First-principles data

Calculations on the reaction Al(N(CH3)2)(CH3)* → Al(N(CH3)2)* + CH3* on Mo(111) with optB88-vdW//rev-vdW-DF2 (remark: this method puts whole depositions too far uphill) yield a reaction energy (each species adsorbed separately) of -0.04 eV.
With optB88-vdW//r²SCAN+rVV10, we obtain for the reaction thiophene → C4H4S* (with its ring open) on pristine Cu(111) (A = 0.88 nm² per cell) (remark: not checked against measurements) a reaction energy (from the separated reactants to the adsorbed products) of -0.25 eV.
With optB88-vdW//r²SCAN+rVV10, we obtain for the reaction OH* + HexSH → C6H13S* + H2O (HexSH = hexanethiol) on amorphous SiO2 with 4.1 OH per 100 Å² of surface (A = 1.45 nm² per cell) (remark: not checked against measurements; one patch of a glass that a learned potential made; the slab has a lower form) a reaction energy (from the separated reactants to the adsorbed products) of -0.28 eV, a reaction energy (from the separated reactants to the separated products) of 0.10 eV, a reaction energy (from the separated reactants to the separated products, with the surface annealed) of -0.02 eV and a desorption energy of the gaseous product of 0.39 eV.
Calculations on the reaction Hf(MeCp)(NH2)* → Hf(MeCp)(NH)* + H* on Hf/N-terminated HfN(100) with RPBE//rev-vdW-DF2 (remark: this method puts whole depositions too far uphill; the program warned about an electronic state) yield a reaction energy (each species adsorbed separately) of -0.27 eV.
Calculations on the reaction Rh(CH3C(O)CHC(CH2)O)(acac)* → Rh(acac)* + CH3C(O)CHC(CH2)O* on Rh(111) precovered with 2.5 I per nm² (1.57 nm² cell, acac: acetylacetonate) with r²SCAN+rVV10//rev-vdW-DF2 (remark: this method puts whole depositions too far uphill; the slab's lower magnetic state isn't used) yield a reaction energy (each species adsorbed separately) of 0.58 eV.
With optB88-vdW//rev-vdW-DF2, we obtain for the reaction SiH3SiH2SiH2* → SiH2SiH2* + SiH3* on Si/Ti-terminated C54-TiSi2(131) (axes a < b < c) (remark: not checked against measurements; a bond is so stretched that an adsorbate may be little more than its pieces) a reaction energy (each species adsorbed separately) of -0.60 eV.
Calculations on the surface step CH2CHCH* + O* → CHCHCH* + OH* on the (111) face of nickel with rev-vdW-DF2 (remark: not checked against measurements) yield a reaction energy (each species adsorbed separately) of 0.09 eV.
Calculations on the reaction N-H* + Ru(cymene)(chd) → N-Ru(chd)(cymene·H)* (Ru(cymene)(chd) = (1,3-cyclohexadiene)(p-cymene)ruthenium) on amorphous Si3N4, surface groups: 4.3 NH2/nm² + 4.3 NH/nm² (A = 1.16 nm² per cell) with ωB97M-V//r²SCAN+rVV10 (remark: not checked against measurements; its edge-sharing tetrahedra may be unusually reactive; one patch of a glass that a learned potential made; the slab has a lower form) yield a reaction energy (from the separated reactants to the adsorbed products) of 0.57 eV.
Calculations on *Ru(C2H5) → *Ru(C2H4) + *H over Ru(0001) with RPBE//rev-vdW-DF2 (remark: this method puts whole depositions too far uphill) yield a reaction energy (each species adsorbed separately) of 0.18 eV.
Calculations on dissociation of adsorbed AlH2(N(CH3)2) into adsorbed AlH(N(CH3)2) and an adsorbed H atom on the (110) surface of W with RPBE//rev-vdW-DF2 (remark: this method puts whole depositions too far uphill) yield a reaction energy (each species adsorbed separately) of -0.20 eV.
Calculations on the reaction Ta(N(CH3)2)5* → Ta(N(CH3)2)4* + N(CH3)2* on N-terminated ε-TaN(10-11) with optB88-vdW//rev-vdW-DF2 (remark: this method puts whole depositions too far uphill) yield a reaction energy (each species adsorbed separately) of -2.54 eV.
Calculations on the reaction Ti(C2H5)I3* + H* → TiI3* + C2H6* on Al-terminated γ-TiAl(110) with rev-vdW-DF2 (remark: this method puts whole depositions too far uphill) yield a reaction energy (each species adsorbed separately) of -0.03 eV.
Calculations on the surface step MoF6* + H* ⟶ MoF5* + HF* on Mo3Si(110) terminated by Si with RPBE//rev-vdW-DF2 (remark: this method puts whole depositions too far uphill) yield a reaction energy (each species adsorbed separately) of 0.16 eV.
Calculations on the surface step CCH2CH2CHCCH2CHC* + O* → CCH2CH2CCCH2CHC* + OH* on the (211) face of iridium with r²SCAN+rVV10//rev-vdW-DF2 (remark: not checked against measurements) yield a reaction energy (each species adsorbed separately) of -0.41 eV.
With rev-vdW-DF2, we obtain for IrCl(CO)2* decomposition to IrCl(CO)* + CO* on an Si-terminated IrSi(011) slab with axes labelled so that b < a < c (remark: this method puts whole depositions too far uphill) a reaction energy (each species adsorbed separately) of 0.07 eV.
Calculations on the reaction O-H* + Hf(MeCp)2Me2 → O-Hf(MeCp)Me2* + MeCpH (Hf(MeCp)2Me2 = dimethylbis(methylcyclopentadienyl)hafnium) at a full inhibitor layer of butanethiol (bound by BuSH + OH* → C4H9S* + H2O; 3.3 per nm²) on amorphous HfO2 with 6.7 OH per 100 Å² of surface (A = 1.19 nm² per cell) with rev-vdW-DF2//r²SCAN+rVV10 (remark: not checked against measurements; a surface atom is drawn up, over an unknown barrier; one patch of a glass that a learned potential made) yield a reaction energy (from the separated reactants to the adsorbed products) of 1.83 eV.
With rev-vdW-DF2, we obtain for the surface dissociation step CH3N(CH)CH2CH2N(CH3)CH3* + * → CH3N(CH)CH2CH2N(CH2)CH3* + H* on Al/Co-terminated CoAl(110) (remark: not checked against measurements) a reaction energy (each species adsorbed separately) of -0.24 eV.
Calculations on *CH3OH → *CH2OH + *H over Co(0001) with rev-vdW-DF2 (remark: not checked against measurements) yield a reaction energy (each species adsorbed separately) of 0.03 eV.
Calculations on SiH3F* → SiH3* + F* on the Si-terminated NiSi2(111) surface with r²SCAN+rVV10//rev-vdW-DF2 (remark: not checked against measurements) yield a reaction energy (each species adsorbed separately) of -1.02 eV.
With RPBE//rev-vdW-DF2, we obtain for the reaction AlH2(Cp)* → AlH2* + (Cp)* on Al/Sc-terminated Al3Sc(111) (remark: this method puts whole depositions too far uphill) a reaction energy (each species adsorbed separately) of -0.81 eV.
Calculations on the reaction W(CO)6* → W(CO)5* + CO* on Si-terminated tetragonal WSi2(112) with r²SCAN+rVV10//rev-vdW-DF2 (remark: this method puts whole depositions too far uphill) yield a reaction energy (each species adsorbed separately) of -0.49 eV.
Calculations on the reaction Si-O + HCl → Si-Cl + H-O of one molecule with one Si-O bond in amorphous SiOC (9 at.% C, no H, modeled as Si42C10O64) (a single typical 1.66 Å bond between the attacked Si (bound to 3 O, 1 C) and the leaving O (bound to 2 Si, bond angle 129°)) with r²SCAN on r²SCAN+rVV10 geometries (remark: the same calculation in r2SCAN+rVV10 missed its lab check on reaction energies; the glass is a bond-switching model) yield a reaction energy (from the free gas and the empty glass, negative if favourable) of 1.52 eV.
Calculations on the surface dissociation step AlF2I* + * → AlF2* + I* on Al/Ir-terminated IrAl(110) with optB88-vdW//rev-vdW-DF2 (remark: this method puts whole depositions too far uphill; a pose with a barely broken bond is lower) yield a reaction energy (each species adsorbed separately) of -0.32 eV.
Calculations on the reaction [C4H12NSi]* + Mo(NtBu)2(NMe2)2 → NMe2* + [C4H12NSi]Mo(NtBu)2(NMe2)* (Mo(NtBu)2(NMe2)2 = bis(tert-butylimido)bis(dimethylamido)molybdenum) at a full inhibitor layer of bis(dimethylamino)dimethylsilane (bound by SiMe2(NMe2)2 → SiC4H12N* + C2H6N*; 1.1 per nm²) on bare TiN(100) (1.78 nm² cell) with r²SCAN+rVV10 (remark: not checked against measurements; other bonds change too) yield a reaction energy (from the separated reactants to the adsorbed products) of 1.00 eV.